Simulation summary

crystal	symmetry	case	theory	a-axis length [Å]	cell parameter along the c axis [Å]	ρ [g/cm3]	mean nearest-neighbour (NN) spacing [Å]	minimum distance from Zn to its nearest neighbors [Å]	longest center-to-vertex distance in the Zn coordination polyhedron [Å]
CePt$_2$Zn$_3$	No. 191	biaxially strained by -3% in the (0001) plane	PBEsol	5.105	4.405	12.13	2.651	2.553	2.650